Simulation summary

- Al5As3S3 [Pna21], Ge_As: the study of a defect (r²SCAN+rVV10, against HSE06's band edges, with one trapped carrier's self-interaction removed) ΔH_f of the defect at E_F = E_VBM + E_g/2 in its most favorable growth limit 0.84 eV
- AlMgBO4 [P1], N_O: the study of a defect (r²SCAN, against HSE06's band edges) ΔH_f of the defect at E_F = E_VBM + E_g/2 in its most favorable growth limit 1.96 eV
- Ga7BN8 [Cm], Fe_Ga: the study of a defect (r²SCAN, against HSE06's band edges) ΔH_f of the defect at E_F = E_VBM + E_g/2 in its most favorable growth limit 1.36 eV
- HfSiO4 [I41/amd], interstitial Ne: the study of a defect (r²SCAN, against HSE06's band edges) ΔH_f of the defect at E_F = E_VBM + E_g/2 in its most favorable growth limit 3.55 eV, energy to form the interstitial from its elemental reservoir at a mid-gap Fermi level 3.55 eV
- AlZn2AgSe4 [I-4], H_i: the study of a defect (r²SCAN, against HSE06's band edges) ΔH_f of the defect at E_F = E_VBM + E_g/2 in its most favorable growth limit 1.69 eV
- ordered Ga0.5Al1.5O3 [P21/c], Au_i: the study of a defect (r²SCAN, against HSE06's band edges) ΔH_f of the defect at E_F = E_VBM + E_g/2 in its most favorable growth limit 6.45 eV, gold interstitial defect formation energy relative to the pure element, with the Fermi level at midgap 6.45 eV
- icosahedral boron arsenide (B6As), H_i: the study of a defect (r²SCAN+rVV10, against HSE06's band edges) ΔH_f of the defect at E_F = E_VBM + E_g/2 in its most favorable growth limit 1.84 eV
- TaCuS3 [Pnma], H_i: the study of a defect (r²SCAN, against HSE06's band edges) ΔH_f of the defect at E_F = E_VBM + E_g/2 in its most favorable growth limit 1.01 eV
- Zn4As2Se [I-42d], Cu_Zn: the study of a defect (r²SCAN+rVV10, against HSE06's band edges, with one trapped carrier's self-interaction removed) ΔH_f of the defect at E_F = E_VBM + E_g/2 in its most favorable growth limit 1.05 eV
- Ga3Al5O12 [R3], interstitial Li: the study of a defect (r²SCAN, against HSE06's band edges, with one trapped carrier's self-interaction removed) ΔH_f of the defect at E_F = E_VBM + E_g/2 in its most favorable growth limit 1.30 eV, energy to form the interstitial from its elemental reservoir at a mid-gap Fermi level -1.05 eV
- RhPtNaO4 [Pnma], N_O: the study of a defect (r²SCAN, against HSE06's band edges, with one trapped carrier's self-interaction removed) ΔH_f of the defect at E_F = E_VBM + E_g/2 in its most favorable growth limit 2.85 eV
- SnTi2O6 [P-31m], F_i: the study of a defect (r²SCAN, against HSE06's band edges) ΔH_f of the defect at E_F = E_VBM + E_g/2 in its most favorable growth limit 3.17 eV, fluorine interstitial defect formation energy relative to the pure element, with the Fermi level at midgap 0.48 eV
- SnCa3O [R-3m], H_i: the study of a defect (r²SCAN, against HSE06's band edges) ΔH_f of the defect at E_F = E_VBM + E_g/2 in its most favorable growth limit 0.65 eV
- BeLiB5As [Cmce], Ge_As: the study of a defect (r²SCAN+rVV10, against HSE06's band edges) ΔH_f of the defect at E_F = E_VBM + E_g/2 in its most favorable growth limit 0.81 eV
- NbAlO3 [P-62m], H_i: the study of a defect (r²SCAN, against HSE06's band edges) ΔH_f of the defect at E_F = E_VBM + E_g/2 in its most favorable growth limit 1.97 eV
- Cu2Ga2TeS3 [C2], Zn on Cu's site: the study of a defect (r²SCAN, against HSE06's band edges) ΔH_f of the defect at E_F = E_VBM + E_g/2 in its most favorable growth limit 0.45 eV
- MgBe2Te2Se [P3m1], As on Te's site: the study of a defect (r²SCAN+rVV10, against HSE06's band edges, with one trapped carrier's self-interaction removed) ΔH_f of the defect at E_F = E_VBM + E_g/2 in its most favorable growth limit -0.04 eV
- Y2O2CN2 [P-3m1], F_O: the study of a defect (r²SCAN, against HSE06's band edges) ΔH_f of the defect at E_F = E_VBM + E_g/2 in its most favorable growth limit -0.15 eV
- AlInCs2Te4 [C2], Sb_Te: the study of a defect (r²SCAN+rVV10, against HSE06's band edges) ΔH_f of the defect at E_F = E_VBM + E_g/2 in its most favorable growth limit 0.96 eV
- Zn2Be8PoTe9 [P1], interstitial H: the study of a defect (r²SCAN+rVV10, against HSE06's band edges) ΔH_f of the defect at E_F = E_VBM + E_g/2 in its most favorable growth limit 1.71 eV
- SnAl2MgN4 [Pc], C_N: the study of a defect (r²SCAN+rVV10, against HSE06's band edges) ΔH_f of the defect at E_F = E_VBM + E_g/2 in its most favorable growth limit 4.50 eV
- WScN3 [R3c], H_i: the study of a defect (r²SCAN, against HSE06's band edges) ΔH_f of the defect at E_F = E_VBM + E_g/2 in its most favorable growth limit 0.10 eV
- ordered Hg0.25Zn0.75S [I-42m], P_S: the study of a defect (r²SCAN+rVV10, against HSE06's band edges, with one trapped carrier's self-interaction removed) ΔH_f of the defect at E_F = E_VBM + E_g/2 in its most favorable growth limit 1.44 eV
- BeZnSe2 [Pna21], As_Se: the study of a defect (r²SCAN, against HSE06's band edges, with one trapped carrier's self-interaction removed) ΔH_f of the defect at E_F = E_VBM + E_g/2 in its most favorable growth limit 0.19 eV
- ordered BeSe0.75S0.25 [P-43m], Li_Be: the study of a defect (r²SCAN, against HSE06's band edges, with one trapped carrier's self-interaction removed) ΔH_f of the defect at E_F = E_VBM + E_g/2 in its most favorable growth limit 0.26 eV
- GeAs [R-3], In_Ge: the study of a defect (r²SCAN, against HSE06's band edges) ΔH_f of the defect at E_F = E_VBM + E_g/2 in its most favorable growth limit 0.82 eV
- ZnBeTe2 [I-42d], interstitial H: the study of a defect (r²SCAN, against HSE06's band edges) ΔH_f of the defect at E_F = E_VBM + E_g/2 in its most favorable growth limit 1.86 eV
- chalcopyrite GaLiTe2 [I-42d], H_i: the study of a defect (r²SCAN, against HSE06's band edges) ΔH_f of the defect at E_F = E_VBM + E_g/2 in its most favorable growth limit 1.90 eV
- AlGaCu2O4 [P-3m1], N_O: the study of a defect (r²SCAN, against HSE06's band edges, with one trapped carrier's self-interaction removed) ΔH_f of the defect at E_F = E_VBM + E_g/2 in its most favorable growth limit 2.91 eV
- ordered Mg0.25Cd0.75Te [P-43m], H_i: the study of a defect (r²SCAN+rVV10, against HSE06's band edges) ΔH_f of the defect at E_F = E_VBM + E_g/2 in its most favorable growth limit 2.07 eV
- wurtzstannite ZnCu2SiSe4, Ni_Cu: the study of a defect (r²SCAN, against HSE06's band edges) ΔH_f of the defect at E_F = E_VBM + E_g/2 in its most favorable growth limit 1.11 eV
- BeCdTe2 [I-42d], Sb_Te: the study of a defect (r²SCAN+rVV10, against HSE06's band edges, with one trapped carrier's self-interaction removed) ΔH_f of the defect at E_F = E_VBM + E_g/2 in its most favorable growth limit 0.21 eV